We ran r2SCAN on Mg4PdAl (I422, #97) and found that its interband ε2 (0.5 eV) is 130, its interband ε2 (0.75 eV) is 74, its interband ε2 (1 eV) is 45, its interband ε2 (1.25 eV) is 41, its interband ε2 (1.5 eV) is 24 and its interband ε2 (2 eV) is 15.
When GdRuC2 (Cmcm, #63) is calculated with r2SCAN, the log moment slope with log volume is 0.09 and the hydrostatic bulk modulus is 171 GPa.
When Y2CuZn2 (C2/m, #12) is calculated with r2SCAN, the bulk modulus is 72 GPa.
When the 99Ru Mössbauer spectrum of MgRuSn (Imma) is calculated with r2SCAN, the isomer shift against Ru metal (Ru) is -0.53 mm/s, the quadrupole coupling (Ru) is -0.81 mm/s, the field gradient Vzz (Ru) is -10.5 ×10²¹ V/m² and the field gradient's asymmetry (Ru) is 0.28.
We ran r2SCAN+rVV10 on Li2Tl2PuSe4 (C2/m, #12) and found that its volume is 25 Å³ per atom.
When Ca3Bi2O (Cmcm) is calculated with r2SCAN+rVV10, the plasma frequency is 4.89 eV, the rms Fermi velocity is 13.9 ×10⁵ m/s, the resistivity times mean free path is 28.5 ×10⁻¹⁶ Ω m², the lowest plasma frequency is 0.14 eV, the highest plasma frequency is 6.83 eV and the resistivity times mean free path along best axis is 14.0 ×10⁻¹⁶ Ω m².
We ran r2SCAN on Mn2RhGe (F-43m, #216) and found that its wavelength (dip in reflectance) is 590 nm and its reflectance (dip in reflectance) is 41 %.
We ran r2SCAN+rVV10 on MgPTe3 (R-3, #148) and found that its electrons per atom (filled shells, P 3p) is 3.2, its band centre from the valence band top (filled shells, P 3p) is -5.58 eV, its electrons per atom (filled shells, Te 5s) is 1.9, its band centre from the valence band top (filled shells, Te 5s) is -10.45 eV, its electrons per atom (filled shells, Te 5p) is 4.5 and its band centre from the valence band top (filled shells, Te 5p) is -2.03 eV.